DFT results

EAM (force field) run on AlPt₄Ti (Cmmm, No. 65) (remark: doubtful: it relaxed to a cell whose proportions differ from the given one's by over 8%) finished: Voigt–Reuss–Hill shear modulus = 47.00 GPa, VRH-averaged elastic modulus E = 130.6 GPa, Voigt-Reuss-Hill Poisson ratio ν_VRH = 0.390, longitudinal sound velocity vl (polycrystalline) = 4.117 km/s, transverse sound velocity vt of the polycrystalline aggregate = 1.752 km/s, Debye temperature (elastic) = 236.7 K
SevenNet-0 (machine-learned potential) run on Ge₅SiSn₄ (Cm, No. 8) finished: Voigt–Reuss–Hill shear modulus = 13.74 GPa, VRH-averaged elastic modulus E = 37.49 GPa, ω_max(Γ) of the simulation cell = 322.3 cm-1, formation energy referenced to the C2/m phases of Sn₂Si₃ and Sn₂Ge₃ = -2.181 meV atom⁻¹, Voigt-Reuss-Hill Poisson ratio ν_VRH = 0.364, Vickers hardness (empirical model) = 2.075 GPa
r2SCAN run on GaVO₄ (gallium vanadate) (I-4, No. 82) finished: Voigt–Reuss–Hill shear modulus = 9.07 GPa, VRH-averaged elastic modulus E = 20.54 GPa, single-crystal elastic constant C11 = 31.81 GPa, single-crystal elastic constant C12 = -15.76 GPa, single-crystal elastic constant C13 = 6.32 GPa
PET-OMAD-S (machine-learned potential) run on Ca₂HgNP (P4/mmm, No. 123) finished: Voigt–Reuss–Hill shear modulus = 43.92 GPa, VRH-averaged elastic modulus E = 109.7 GPa, single-crystal elastic constant C11 = 138.1 GPa, single-crystal elastic constant C12 = 23.67 GPa, single-crystal elastic constant C13 = 45.56 GPa, single-crystal elastic constant C33 = 154.7 GPa
BEEF-vdW run on CsRbSe (F-43m, No. 216) finished: Voigt–Reuss–Hill shear modulus = 4.99 GPa, VRH-averaged elastic modulus E = 13.15 GPa, single-crystal elastic constant C11 = 21.62 GPa, single-crystal elastic constant C12 = 7.30 GPa, single-crystal elastic constant C44 = 3.90 GPa
PET-OMat-S (machine-learned potential) run on Sr3Hf2TiPt6 (Cmmm) finished: Voigt–Reuss–Hill shear modulus = 33.29 GPa, VRH-averaged elastic modulus E = 88.96 GPa, ω_max(Γ) of the simulation cell = 217.4 cm-1, formation energy referenced to the P4/mmm phases of SrHfPt₂ and SrTiPt₂ = 4.894 meV atom⁻¹, Voigt-Reuss-Hill Poisson ratio ν_VRH = 0.336, longitudinal sound velocity vl (polycrystalline) = 3.359 km/s
MACE-MPA-0 (machine-learned potential) run on Al₂GaLaZn (Imm2, No. 44) finished: Voigt–Reuss–Hill shear modulus = 42.11 GPa, VRH-averaged elastic modulus E = 106.0 GPa, Voigt-Reuss-Hill Poisson ratio ν_VRH = 0.259, longitudinal sound velocity vl (polycrystalline) = 4.924 km/s, transverse sound velocity vt of the polycrystalline aggregate = 2.808 km/s, Debye temperature (elastic) = 340.1 K
PET-OMAD-S+D3(BJ) (machine-learned potential) run on BaCdOTe (P6₃mc, No. 186) finished: Voigt–Reuss–Hill shear modulus = 19.82 GPa, VRH-averaged elastic modulus E = 52.32 GPa, single-crystal elastic constant C11 = 84.61 GPa, single-crystal elastic constant C12 = 51.56 GPa, single-crystal elastic constant C13 = 31.60 GPa, single-crystal elastic constant C33 = 55.79 GPa
PET-MAD-S 1.6 (machine-learned potential) run on BMg₂Pt₆ (Fm-3m, No. 225) finished: Voigt–Reuss–Hill shear modulus = 66.23 GPa, VRH-averaged elastic modulus E = 176.2 GPa, single-crystal elastic constant C11 = 273.2 GPa, single-crystal elastic constant C12 = 123.2 GPa, single-crystal elastic constant C44 = 60.95 GPa, Voigt-Reuss-Hill Poisson ratio ν_VRH = 0.330
PET-OMAD-S (machine-learned potential) run on Al₃IrPtRh (P4mm, No. 99) finished: Voigt–Reuss–Hill shear modulus = 74.68 GPa, VRH-averaged elastic modulus E = 199.2 GPa, single-crystal elastic constant C11 = 307.0 GPa, single-crystal elastic constant C12 = 135.3 GPa, single-crystal elastic constant C13 = 176.3 GPa, single-crystal elastic constant C33 = 217.8 GPa
GAM run on As₃Be₄Rb (P4/mmm, No. 123) finished: Voigt–Reuss–Hill shear modulus = 27.95 GPa, VRH-averaged elastic modulus E = 69.19 GPa, single-crystal elastic constant C11 = 128.6 GPa, single-crystal elastic constant C12 = -2.02 GPa, single-crystal elastic constant C13 = 19.75 GPa
PBEsol run on Mg4SiGe (R-3m) finished: Voigt–Reuss–Hill shear modulus = 45.39 GPa, VRH-averaged elastic modulus E = 106.8 GPa, single-crystal elastic constant C11 = 115.2 GPa, single-crystal elastic constant C12 = 24.96 GPa, single-crystal elastic constant C13 = 25.02 GPa, single-crystal elastic constant C33 = 115.5 GPa
PBEsol+D3(BJ) run on AsBaK (F-43m, No. 216) finished: Voigt–Reuss–Hill shear modulus = 11.49 GPa, VRH-averaged elastic modulus E = 30.18 GPa, single-crystal elastic constant C11 = 47.62 GPa, single-crystal elastic constant C12 = 16.54 GPa, single-crystal elastic constant C44 = 9.38 GPa
PET-MAD-S 1.6 (machine-learned potential) run on Hg₄STe₄Zn (Imm2, No. 44) finished: Voigt–Reuss–Hill shear modulus = 14.49 GPa, VRH-averaged elastic modulus E = 39.14 GPa, Voigt-Reuss-Hill Poisson ratio ν_VRH = 0.351, longitudinal sound velocity vl (polycrystalline) = 2.932 km/s, transverse sound velocity vt of the polycrystalline aggregate = 1.405 km/s, Debye temperature (elastic) = 148.3 K
MACE-MPA-0 (machine-learned potential) run on AuNi₂Zn₃ (P4/mmm, No. 123) (remark: doubtful: it relaxed to a cell whose proportions differ from the given one's by over 8%) finished: Voigt–Reuss–Hill shear modulus = 34.85 GPa, VRH-averaged elastic modulus E = 95.81 GPa, single-crystal elastic constant C11 = 158.9 GPa, single-crystal elastic constant C12 = 99.80 GPa, single-crystal elastic constant C13 = 122.2 GPa, single-crystal elastic constant C33 = 138.1 GPa
PET-MAD-S 1.6 (machine-learned potential) run on AuLaScSi₂ (I-4m2, No. 119) finished: Voigt–Reuss–Hill shear modulus = 45.05 GPa, VRH-averaged elastic modulus E = 114.5 GPa, single-crystal elastic constant C11 = 147.5 GPa, single-crystal elastic constant C12 = 59.17 GPa, single-crystal elastic constant C13 = 52.15 GPa, single-crystal elastic constant C33 = 129.3 GPa